{"formula": "Pt4PdTe", "sg": "Cm", "xc": "PET-OMat-S (machine-learned potential)", "bulk modulus [GPa]": 170}